Q: What does r2SCAN give for an O atom (bonded to 3 In and 1 Zn; 2.88 Å from the defect) at interstitial H (charge -1; as a hydroxyl; nearest metals In at 2.4 Å, Zn at 2.5 Å, In at 2.7 Å, In at 2.9 Å and In at 2.9 Å) in amorphous oxide of In and Zn in the atomic ratio 5:1 (remark: not checked against measurements; a learned potential made the glass; it may ionize in a larger cell; metals trap two of the electrons, and in HSE06 such forms are almost never as stable as charge +1; without the cell's charged background, about 0.2 eV higher per unit of positive charge; with the core hole its sign may differ)?
A: The initial-state O 1s binding-energy shift (relative to its element's mean in the defect-free film) is -0.10 eV and the initial-state O 1s binding-energy shift (relative to the same atom without the defect) is -0.22 eV.

Q: What does RPBE//rev-vdW-DF2 give for the reaction Ni(dmap)2* → Ni(CH3N(CH3)CH2C(CH3)O)(dmap)* + H* on Ni/Si-terminated NiSi(111) precovered with 2.6 Si per nm² (1.54 nm² cell, dmap: 1-dimethylamino-2-propoxide) (remark: the barrier may be too high, as the path starts above the reactants' lowest state; the clean surface was searched harder than the layer; it binds differently on the clean surface)?
A: The energy of the transition state less that on the clean surface, both relative to the gas is 1.36 eV.